The (Ga_Hf + H_i) complex in HfO4Zr (Pc) (polar orthorhombic phase, Hf and Zr in alternate (001) planes, charge +1, spin 1/2, about C1 symmetry, nucleus: O with 2 Hf at 2.05 to 2.12 Å and 1 Zr at 2.16 Å, 4.86 Å from the atom with the most spin) was studied in HSE06 (remark: a lower, rearranged state exists), where its ¹⁷O HFC principal value Aii (lowest in magnitude) equals 0.05 MHz, its intermediate-magnitude principal value of the ¹⁷O hyperfine tensor equals 0.19 MHz, its ¹⁷O HFC principal value Aii (greatest in magnitude) equals -11.3 MHz and its core correction A1c to the ¹⁷O Fermi-contact hyperfine coupling equals 3.13 MHz. Within HSE06, Sn on Hf's site next to Sn on Hf's site in monoclinic HfO2 (P21/c) (charge +1, spin 1/2, about C1 symmetry, nucleus: O with 1 Sn at 2.17 Å and 2 Hf at 2.18 to 2.24 Å, with the most spin) is found to have a ¹⁷O HFC principal value Aii (lowest in magnitude) of 70.8 MHz, an intermediate-magnitude principal value of the ¹⁷O hyperfine tensor of 72.9 MHz, a ¹⁷O HFC principal value Aii (greatest in magnitude) of -286 MHz and a core correction A1c to the ¹⁷O Fermi-contact hyperfine coupling of 102 MHz. Within HSE06, C on O's site next to Cl on O's site in monoclinic ZrO2 (P21/c) (charge -2, spin 1/2, on the O site with 4 Zr at a mean 2.21 Å and the O site with 3 Zr at a mean 2.09 Å, about C1 symmetry, nucleus: O with 4 Zr at 2.15 to 2.28 Å, 3.75 Å from the atom with the most spin) is found to have a ¹⁷O HFC principal value Aii (lowest in magnitude) of 1.66 MHz, an intermediate-magnitude principal value of the ¹⁷O hyperfine tensor of 1.84 MHz, a ¹⁷O HFC principal value Aii (greatest in magnitude) of -5.56 MHz and a core correction A1c to the ¹⁷O Fermi-contact hyperfine coupling of 1.54 MHz. Within HSE06, Ta on Al's site in alpha-Al2O3 (R-3c) (charge +1, spin 1/2, about C1 symmetry, nucleus: O with 3 Al at 1.85 to 1.99 Å and 1 Ta at 2.01 Å, 2.01 Å from the atom with the most spin) is found to have a ¹⁷O HFC principal value Aii (lowest in magnitude) of 7.53 MHz, an intermediate-magnitude principal value of the ¹⁷O hyperfine tensor of 7.96 MHz, a ¹⁷O HFC principal value Aii (greatest in magnitude) of -14.5 MHz and a core correction A1c to the ¹⁷O Fermi-contact hyperfine coupling of 3.91 MHz.